Calculated properties

Compound	Case	Functional	Remark	Mean bond length of Cl bound to 1 cation (at the face with the lower vacuum level) [Å]	Mean Bader charge of Cl bound to 1 cation (at the face with the lower vacuum level) [e]	Mean bond length of O bound to 3 cations (at the face with the lower vacuum level) [Å]	Mean Bader charge of O bound to 3 cations (at the face with the lower vacuum level) [e]	Mean bond length of OH bound to 2 cations (at the face with the lower vacuum level) [Å]	Mean Bader charge of OH bound to 2 cations (at the face with the lower vacuum level) [e]
a free-standing (110) film of 8 cation layers cut from monoclinic (P21/c) Hf0.5Zr0.5O2	Hf and Zr in alternate planes, with 1 HCl taken up on each face per 38 Å² cell	r2SCAN+rVV10	not checked against measurements; sensitive to the arrangement of H	2.40	-0.69	2.09	-1.29	2.17	-0.69